DFT results

Crystal	Symmetry	Case	Functional	Remark	Result
molybdenum(IV) sulfide	P6_3/mmc, no. 194	polytype 2H, shear plane (10-10), shear direction [-12-10], other σij = 0	r²SCAN+rVV10	past the first instability in r2SCAN+rVV10	true shear stress (at 17.5% shear strain) 10.9 GPa; true shear stress (at 21% shear strain) 11.3 GPa; true shear stress (at 24.5% shear strain) 10.9 GPa
AlAs	F-43m	in shear on (110) along [001], other stresses relaxed	RPBE	-	true shear stress (at 21% shear strain) 10.3 GPa; true shear stress (at 24.5% shear strain) 11.7 GPa; true shear stress (at 28% shear strain) 12.7 GPa; true shear stress (at 29.8% shear strain) 13.0 GPa
gallium monoarsenide	F-43m, no. 216	ordered alloy with bismuth at a site fraction x = 1/8 on the arsenic sublattice, neutral Ga8As7Bi supercell, space group F-43m, (111)[11-2] shear, all other stress components relaxed	GGA-PBEsol	-	true shear stress (at 21% shear strain) 3.97 GPa; true shear stress (at 24.5% shear strain) 3.99 GPa; true shear stress (at 28% shear strain) 3.84 GPa
tantalum disilicide	P6_222, no. 180	C40 crystal, shear plane (11-20), shear direction [0001], cell otherwise free to relax	r²SCAN	-	true shear stress (at 19.2% shear strain) 23.4 GPa; true shear stress (at 20.2% shear strain) 23.3 GPa; true shear stress (at 20.6% shear strain) 23.4 GPa; true shear stress (at 21% shear strain) 23.1 GPa; true shear stress (at 21.4% shear strain) 22.5 GPa; true shear stress (at 21.9% shear strain) 20.5 GPa
GaN	F-43m	in shear on (111) along [11-2], other stresses relaxed	r²SCAN	-	true shear stress (at 42% shear strain) 17.2 GPa; true shear stress (at 45.5% shear strain) 17.8 GPa; true shear stress (at 49% shear strain) 17.8 GPa; true shear stress (at 52.5% shear strain) 16.7 GPa
carborundum	P6_3mc, no. 186	polytype 6H, shear plane (0001), shear direction [1-100], other σij = 0	RPBE	-	true shear stress (at 21% shear strain) 26.5 GPa; true shear stress (at 24.5% shear strain) 28.3 GPa; true shear stress (at 26.2% shear strain) 28.4 GPa
cobalt metal	P6_3/mmc, no. 194	fully relaxed (11-22)[-1-123] shear deformation	RPBE	-	true shear stress (at 17.5% shear strain) 7.32 GPa
Rh2Si	Pnma	Co2Si-type structure, axes b < a < c, in shear on (101) along [010], other stresses relaxed	GGA-PBEsol	-	true shear stress (at 1.4% shear strain) 1.75 GPa; true shear stress (at 3.5% shear strain) 4.33 GPa; true shear stress (at 7% shear strain) 8.21 GPa; true shear stress (at 10.5% shear strain) 11.0 GPa; true shear stress (at 12.2% shear strain) 11.7 GPa; true shear stress (at 14% shear strain) 11.9 GPa
dipalladium silicide	P-62m, no. 189	Fe2P prototype, fully relaxed shear in the (01-10)[0001] slip system	r²SCAN	past the first instability in r2SCAN	true shear stress (at 10.5% shear strain) 9.88 GPa; true shear stress (at 14% shear strain) 12.2 GPa; true shear stress (at 15.8% shear strain) 12.8 GPa; true shear stress (at 16.7% shear strain) 12.9 GPa; true shear stress (at 17.5% shear strain) 12.8 GPa; true shear stress (at 17.9% shear strain) 11.5 GPa
trinickel silicide	Pm-3m, no. 221	AuCu₃-type structure, shear strain on (111) in [11-2], with all other stresses allowed to relax	r²SCAN	past the first instability in r2SCAN	true shear stress (at 21% shear strain) 7.77 GPa